We ran HSE06-D3(BJ)//r²SCAN+rVV10 on the reaction Hf* + 4 CF3COOH(g) → Hf vacancy holding 4 H + Hf(CF3COO)4(g) at a top Hf atom (originally bonded to 6 O) on bare m-HfO2(-111) surface (1.31 nm² slab cell) (remark: r2SCAN+rVV10 missed its lab check on which materials etch) and found that its overall reaction energy per removed atom is -1.35 eV.
We ran r²SCAN+rVV10 on the etch reaction ZrF4(s) + 4 CH3OH(g) → Zr(OCH3)4(g) + 4 HF(g) of bulk ZrF4 crystal (C2/c) and found that its overall reaction energy per removed atom is 4.53 eV.
We ran ωB97M-V//r²SCAN+rVV10 on the etch reaction LaF3(s) + NH3(g) → LaF3(NH3)(g) of bulk LaF3 crystal (P-3c1) (remark: only r2SCAN+rVV10 has a lab check's verdict) and found that its overall reaction energy per removed atom is 3.76 eV.
We ran HSE06-D3(BJ)//r²SCAN+rVV10 on the reaction Hf* + 4 Cl* + CH3CN(g) → Hf vacancy + HfCl4(CH3CN)(g) at a top Hf atom (originally bonded to 4 O and 3 Cl) on chlorinated monoclinic HfO2(-111), with 9.2 Cl per nm² (1.31 nm² cell) (remark: not checked against measurements; includes the strain of a crowded layer; may include a rearrangement of the surface) and found that its overall reaction energy per removed atom is 1.14 eV.
We ran HSE06-D3(BJ)//r²SCAN+rVV10 on the reaction Zr* + 4 F* + 2 Sn(acac)2(g) → Zr vacancy + ZrF2(acac)2(g) + 2 SnF(acac)(g) at a top Zr atom (originally bonded to 6 F) on (-111) face of β-ZrF4 (1.80 nm² slab cell) (remark: r2SCAN+rVV10 missed its lab check on which materials etch) and found that its overall reaction energy per removed atom is 1.54 eV.
When the reaction In* + 3 F* + H2(g) → In vacancy + InHF2(g) + HF(g) at a top In atom (originally bonded to 3 O and 3 F) on fluorinated bixbyite In2O3(111) with 3.4 F/nm² (1.78 nm² slab cell) is calculated with ωB97M-V//r²SCAN+rVV10 (remark: r2SCAN+rVV10 missed its lab check on which materials etch), the overall reaction energy per removed atom is 6.65 eV.
We ran HSE06-D3(BJ)//r²SCAN+rVV10 on the reaction Ga* + 3 F* + Hacnac(g) → Ga vacancy + GaF2(acnac)(g) + HF(g) (acnac = 4-iminopent-2-en-2-olate) at a top Ga atom (originally bonded to 3 F and 2 O) on fluorinated β-Ga2O3(010), with 11.6 F per nm² (1.37 nm² cell) (remark: r2SCAN+rVV10 missed its lab check on which materials etch; the surface is metastable, as it has a lower form) and found that its overall reaction energy per removed atom is 3.20 eV.
We ran ωB97M-V//r²SCAN+rVV10 on the etch reaction AlF3(s) + 3 CH3SH(g) → Al(SCH3)3(g) + 3 HF(g) of bulk AlF3 crystal (R-3c) (remark: only r2SCAN+rVV10 has a lab check's verdict) and found that its overall reaction energy per removed atom is 5.55 eV.
When the reaction Al* + 3 F* + HI(g) → Al vacancy + AlF2I(g) + HF(g) at a top Al atom (originally bonded to 3 O and 3 F) on fluorinated α-Al2O3(0001) with 15.3 F/nm² (1.37 nm² slab cell) is calculated with RPBE//r²SCAN+rVV10 (remark: r2SCAN+rVV10 missed its lab check on which materials etch), the overall reaction energy per removed atom is 2.72 eV.
We ran HSE06-D3(BJ)//r²SCAN+rVV10 on the etch reaction GaF3(s) + 3 CH3OH(g) → Ga(OCH3)3(g) + 3 HF(g) of bulk GaF3 crystal (R-3c) (remark: only r2SCAN+rVV10 has a lab check's verdict) and found that its overall reaction energy per removed atom is 3.31 eV.